At the HSE06 level, the Be$_{\mathrm{Ga}}$-V$_{\mathrm{As}}$ complex in gallium arsenide (GaAs) (charge -1, spin 1/2, about Cs symmetry, nucleus: Ga with 4 As at 2.45 to 2.46 Å, 4.13 Å from the atom with the most spin, mean of 2 alike) (remark: this charge is never the stable one; the isotropic part lacks core polarization) shows a gallium-69 hyperfine parameter along the principal axis of weakest coupling of 143 MHz, a ⁶⁹Ga principal hyperfine coupling constant (second largest in magnitude) of 145 MHz and a largest-magnitude principal value of the ⁶⁹Ga hyperfine tensor of 162 MHz.
At the HSE06 level, the Mg$_{\mathrm{Ga}}$-O$_{\mathrm{P}}$ complex in gallium phosphide (GaP) (charge -1, spin 1/2, about Cs symmetry, nucleus: Ga with 3 P at 2.36 to 2.38 Å, with the most spin) (remark: the isotropic part lacks core polarization) shows a gallium-69 hyperfine parameter along the principal axis of weakest coupling of 1848 MHz, a ⁶⁹Ga principal hyperfine coupling constant (second largest in magnitude) of 1851 MHz and a largest-magnitude principal value of the ⁶⁹Ga hyperfine tensor of 2109 MHz.
According to HSE06, the Fe$_{\mathrm{Ga}}$-Li$_{\mathrm{Ga}}$ complex in gallium nitride (GaN) (charge 0, spin 5/2, about C1 symmetry, nucleus: Ga with 4 N at 1.93 to 1.95 Å, 5.54 Å from the atom with the most spin) (remark: the ground state is unsure; may be spin-contaminated; the isotropic part lacks core polarization) has a gallium-69 hyperfine parameter along the principal axis of weakest coupling of -19.2 MHz, a ⁶⁹Ga principal hyperfine coupling constant (second largest in magnitude) of -19.7 MHz and a largest-magnitude principal value of the ⁶⁹Ga hyperfine tensor of -19.9 MHz.
At the HSE06 level, the Ga$_{\mathrm{Zr}}$-Ga$_{\mathrm{Zr}}$ complex in monoclinic ZrO$_2$ (charge -1, spin 1/2, about C1 symmetry, nucleus: Ga with 4 O at 1.91 to 1.94 Å, part of the defect, 2.61 Å from the atom with the most spin) (remark: this charge is never the stable one; the isotropic part lacks core polarization) shows a gallium-69 hyperfine parameter along the principal axis of weakest coupling of -45.6 MHz, a ⁶⁹Ga principal hyperfine coupling constant (second largest in magnitude) of -45.9 MHz and a largest-magnitude principal value of the ⁶⁹Ga hyperfine tensor of -48.8 MHz.